First-principles data

formula & space group & case & functional & remark & result \\
\hline
TaAlBa$_2$O$_6$ & Fm$\bar{3}$m, No. 225 & - & r2SCAN & - & stabilisation energy of the self-trapped hole relative to the delocalised hole 0.32 eV; depth of the hole polaron level 1.25 eV \\
KB4CN3 & P-6m2 & (0001) surface & r2SCAN & - & surface energy 0.36 J/m² \\
AlPt$_7$(1 0 2) slab & P4/mbm, No. 127 & - & r2SCAN & on (102), with the saddle 0.30 eV below the gas & energy barrier for dissociating gaseous H$_2$O on the surface (r²SCAN) 0.00 eV \\
Ta$_3$TiSi$_2$(1 3 1) slab & Cmmm, No. 65 & - & r2SCAN & - & work function 4.32 eV \\
Ga$_7$InMg$_4$Te$_{16}$(0 0 1) slab & P$\bar{4}$, No. 81 & - & r2SCAN & - & surface energy 0.35 J/m² \\
TiLa$_3$O$_6$ & Cmc2$_1$, No. 36 & - & r²SCAN+U+rVV10 & - & density 5.83 g/cm^3; energy relative to competing phases 93 meV per atom \\
Mn$_4$MgN$_5$ & P1, No. 1 & - & r2SCAN & - & calculated band-gap energy 0.00 eV \\
BaTeSe$_2$ & P$\bar{4}$2$_1$m, No. 113 & - & r²SCAN+rVV10 & - & density 5.94 g/cm^3; energy relative to competing phases -35 meV per atom; cohesive energy of the solid 3.81 eV atom⁻¹ \\